At the GGA-PBE level, Rb₃Fe₂O₃(PO₄) [#8] shows a density of 3.57 g/cm³, an energy above competing phases of -27 meV/atom and a cohesive energy of 4.72 eV/atom. At the HSE06 level, CsRbTc2Cl6 [Fm-3m] shows a calculated band gap of 3.20 eV. At the r²SCAN level, NaNi₂VS₄ [#111] shows a density of 2.95 g/cm³, an energy above competing phases of 43 meV/atom, a cohesive energy of 4.22 eV/atom and a states at Fermi level of 0.30 per eV per atom. At the r²SCAN level, Fe2RhSi [R-3m] shows an energy of formation of -0.40 eV per atom. According to r2SCAN+U, Cs2MnTeO6 [Imm2] has a density of 4.83 g/cm³ and an energy above competing phases of 41 meV/atom. According to r2SCAN+rVV10, LiMg₅NiCrO₈ [#71] has a net moment of 0.31 μB per atom. At the r²SCAN level, KPdSn4 [I4/mcm] shows a density of 5.72 g/cm³, a cohesive energy of 3.24 eV/atom and a states at Fermi level of 0.51 per eV per atom. According to r²SCAN, TiPdBe [#62] has a volume of 13.2 Å³ per atom. According to GGA-PBE, ScFeSi [#62] has an energy of formation of -0.68 eV per atom. According to GGA-PBE, La₃Au₃Bi₄ [#220] has a volume of 28.5 Å³ per atom. At the r²SCAN level, BAsO₃ [#198] shows a net moment of 0.00 μB per atom. According to HSE06, HgAl₂Te₄ [#12] has a calculated band gap of 2.01 eV.